SnCdSeTe (P6₃mc), same cell size and shape as SnZnSeTe by GLLB-SC => calculated band gap 0.73 eV